Formula	Space group	System	measured	Theory	Result
CdPbSSe	R3m	at 1 GPa	-	LDA (VWN)	harmonic average of the effective mass of holes over crystal directions 0.410 m₀
cubic SrZrO3	Pm-3m	-	SrZrO3 (Pnma): Poisson's ratio 0.25	DFT (PBE)	polycrystalline Poisson's ratio ν (Hill average) 0.255; polycrystalline longitudinal elastic wave velocity vl 7.263 km/s; transverse elastic wave velocity in the polycrystal 4.165 km/s; θD^el 564.2 K